Crystal & Symmetry & Case & Theory & Full width at half height of the defect luminescence band at 300 K [eV] & Huang–Rhys parameter S of the defect center \\
\hline
As4BeSi2Zn & I-4, no. 82 & Co-for-Si substitution & the study of a defect (r2SCAN, along one configuration coordinate) & 0.24 & 5.5 \\
Al4C2SSe & I-4, no. 82 & Ca-for-Al substitution & the study of a defect (r2SCAN, along one configuration coordinate) & 0.35 & 6.8 \\
magnesium orthovanadate & Cmce, no. 64 & Ag-for-Mg substitution & the study of a defect (r2SCAN, along one configuration coordinate) & 0.60 & 10.6 \\
Ag2GeHgS3Se & Cm, no. 8 & Cr-for-Ag substitution & the study of a defect (r2SCAN, along one configuration coordinate) & 0.26 & 7.2 \\